Calculated properties

Calculations on KOsWO6 in Imma with r2SCAN+rVV10 yield a largest local moment of 1.14 μ_B, a μ_0M of 0.00 T and a ferromagnetic stabilization energy relative to the lowest competing magnetic order of -116 meV per magnetic atom.
With r²SCAN, we obtain for aluminum vanadate in I-4 a V/N of 20.4 Å^3/atom.